* tetragonal tantalum (#136), migration of the silver interstitial: RPBE on r²SCAN geometries (remark: not checked against measurements; a lower path may be missing) solution energy at the highest saddle (against bulk Ag) 5.37 eV